- epsilon-Bi₂O₃, biaxially strained by -2.4% in the (001) plane: r²SCAN first-shell O bond distance (max.) 2.658 Å, perpendicular strain ε⊥ along the (001) normal 0.814 %